bare Mo(110), reaction MoCl5 → MoCl4* + Cl* at a full inhibitor layer of methanesulfonic acid (bound by MeSO3H → CH3SO3* + ½ H2; 5.9 per nm²), less one molecule per cell,, 1.54 nm² cell
functional: optB88-vdW//r2SCAN+rVV10
remark: not checked against measurements; the reference layer relaxed to a lower form
E(adsorbed products) − E(separated reactants): -1.13 eV

SiBr$_4$ on the Si-terminated (110) surface of Mo$_5$Si$_3$
functional: optB88-vdW//rev-vdW-DF2
remark: the same calculation in rev-vdW-DF2 missed its lab check
E$_{ad}$ (negative = bound): -0.63 eV
reaction energy to form it from the gases HBr, SiH$_4$ and H$_2$: -3.72 eV

t-phase (P42/nmc) ZrO$_2$ with Sn dopants on 6.25% of cation sites and non-charge-compensating vacancies on 3.12% of O sites, zero stress, one Zr$_{30}$Sn$_2$O$_{62}$ special quasirandom structure (SQS)
functional: PBEsol
remark: the same calculation in r2SCAN+rVV10 missed its lab check
ΔE vs. Pca2_1: 6.0 meV per formula unit

elementary step IrF$_6$* + H* → IrF$_5$* + HF* on Ir(111)
functional: harmonic transition-state theory on r2SCAN+rVV10//rev-vdW-DF2
remark: the same calculation in rev-vdW-DF2 missed its lab check on barriers; the saddle is only one stage's, and another may be higher; DFT didn't follow the whole path
log10(k$_f$/s⁻¹) at 200 °C, per site at unit coverages: 2.3
log10(k$_f$/s⁻¹) at 300 °C, per site at unit coverages: 4.1
log10(k$_f$/s⁻¹) at 400 °C, per site at unit coverages: 5.4
log10 of the backward rate constant in site⁻¹ s⁻¹ at 300 °C and unit coverages: -2.7